First-principles data

CuAl<sub>7</sub> in C2/m, at 6 GPa by PBE => density of states within about 0.2 eV of the Fermi level 0.360 states/eV per atom